Calculated properties

According to r²SCAN, Co on the Ni site at the (101) twin boundary in MnP-type NiSi (most stable site, one solute atom per 1.01 nm²) has a minimum Co-Si distance from the solute of 2.22 Å, a minimum Co-Ni distance from the solute of 2.61 Å, a Bader charge on the Co solute atom of -0.70 e and a Voronoi cell volume of the Co solute of 11.3 Å3.